First-principles data

Calculations on AgCu4 in P4/mmm with GGA-PBEsol yield a formation energy of 0.06 eV per atom.
Calculations on Ni10As2Te3Se in Amm2 with SevenNet-l3i5 (machine-learned potential) (remark: doubtful: it includes the strain energy of another functional's geometry) yield a formation energy of -0.24 eV per atom.
With GGA-PBEsol, we obtain for Ti8Mn2Co5Rh in I4/mmm a formation energy of -0.46 eV per atom.
Calculations on Ta2WGe3Si3 in C2 with PET-MAD-S 1.6 (machine-learned potential) yield a formation energy of -0.19 eV per atom.
Calculations on pseudobrookite Sc2TiO5 with SevenNet-0 (machine-learned potential) yield a formation energy of -3.41 eV per atom.
Calculations on RuRh4Pt4 in I4/mmm with r²SCAN yield a formation energy of -0.03 eV per atom.
With GGA-PBEsol, we obtain for Ni4Au3In3 in P2/m a formation energy of -0.08 eV per atom.
Calculations on ordered Sn0.75Ge0.25P in C2/m with rev-vdW-DF2 yield a formation energy of 0.06 eV per atom.
With AM05, we obtain for ordered Sn0.25Ge0.75S0.25Te0.75 in Pm a formation energy of -0.15 eV per atom.
Calculations on ordered K2PtTe0.5Se1.5 in Cm with GGA-PBEsol yield a formation energy of -0.86 eV per atom.
Calculations on TaAsTe in Immm with MS0 (remark: doubtful: it includes the strain energy of another functional's geometry) yield a formation energy of -0.33 eV per atom.
Calculations on CdNi3O4 in Pm-3n with AM05 (remark: doubtful: it includes the strain energy of another functional's geometry) yield a formation energy of -0.90 eV per atom.